Computed values

LAK on r²SCAN geometries run on InGaZnO4 in the amorphous phase, O atom (bonded to 1 In, 2 Ga and 1 Zn; 3.14 Å from the defect) at an O vacancy (charge 0; the missing O was bonded to 1 In, 1 Ga and 1 Zn; nearest metals Zn at 1.7 Å, Ga at 1.7 Å, In at 2.5 Å, Ga at 2.6 Å and In at 2.9 Å) (remark: such values missed their lab check; a learned potential made the glass; includes a lasting rearrangement of the glass) finished: quadrupole coupling C_Q of ¹⁷O = 2.90 MHz
ωB97M-V//r²SCAN+rVV10 run on non-crystalline SiO2 with 4.1 surface OH groups per square nanometer, reaction O-H* + B2H6 → O-BH2* + BH3* + H2 (with further changes of bonds), 1.45 nm² periodic slab model (remark: not checked against measurements; one patch of a glass that a learned potential made; the slab has a lower form) finished: reaction energy (from the separated reactants to the separated products, with the surface annealed) = -0.22 eV
LAK on r²SCAN+rVV10 geometries run on 2H-MoSe2 (P63/mmc) with Cl on 6.25% of the Se sites (2.0×10²¹ cm⁻³), bulk layered crystal, periodic array of neutral dopants, at the undoped r2SCAN+rVV10 lattice, no spin-orbit coupling (remark: not checked against measurements; its carriers are neither clearly free nor bound) finished: shift of the valence band edge on doping (aligned at the host's cores) = -0.070 eV, spectral weight kept by the valence band edge = 96 %, share of the valence band edge on Cl = 0.5 %, spin splitting of the valence band edge (minority minus majority) = 0.104 eV
B2GP-PLYP-D3(BJ)//ωB97X-D3(BJ) run on Ga⁺ + O⁻ ion-pair channel in gas-phase electron–GaO collisions (remark: not checked against measurements) finished: thermochemical threshold energy at 0 K = 8.56 eV
HSE06 ΔSCF on r²SCAN+rVV10 geometries run on bare monoclinic HfO2(-111), F atom (bonded to S; one of 5 alike) of intact adsorbed SF6, coverage 0.76 per nm² (remark: its lab check passed, but had no case like this; less sure, as electrons probably drifted into a level that the hole pulls down) finished: core-level F 1s binding energy (from the vacuum level of the adsorbate-free surface, calibrated to one measured line) = 694.58 eV
transition-state theory on HSE06-D3(BJ)//r²SCAN+rVV10 run on clean Si(001)-2×1, strained by −1.5% in its plane, reaction Ga (second layer) + Si (top layer) → Ga (top layer) + Si (second layer) (direct exchange between the top two layers; the two bonded atoms swap places directly, with no adatom or vacancy to help), 2.29 nm² cell (remark: not checked against measurements; its electronic state is in doubt) finished: log10 of the rate constant of crossing the barrier in s⁻¹ (from an intermediate, 400 °C) = 4.3, log10 of the rate constant of crossing the barrier in s⁻¹ (from an intermediate, 600 °C) = 6.4, log10 of the rate constant of crossing the barrier in s⁻¹ (from an intermediate, 800 °C) = 7.7, log10 of the rate constant of crossing the barrier in s⁻¹ (from an intermediate, 1000 °C) = 8.6
r²SCAN with semicore states run on amorphous In-Ga-Zn oxide (In:Ga:Zn = 5:1:3), 40 In atoms, defect-free, quenched sample 4 (remark: such values missed their lab check, which had only other elements; a learned potential made the glass) finished: mean size of the quadrupole coupling C_Q of ¹¹⁵In (over all) = 220 MHz, mean size of the quadrupole coupling C_Q of ¹¹⁵In (over the 18 bonded to 5 O) = 248 MHz, mean size of the quadrupole coupling C_Q of ¹¹⁵In (over the 22 bonded to 6 O) = 198 MHz
r²SCAN + transition-state theory run on V_O defect in amorphous Ga-Zn oxide, Ga/Zn = 1/1, structure 8, 162 atoms per cell (remark: a learned potential made the glass; not checked against measurements) finished: log10 of the defect's diffusivity in cm²/s (charge +2, at 100 °C) = -29.6, log10 of the defect's diffusivity in cm²/s (charge +2, at 200 °C) = -23.2, log10 of the defect's diffusivity in cm²/s (charge +2, at 300 °C) = -19.1, log10 of the defect's diffusivity in cm²/s (charge +2, at 400 °C) = -16.2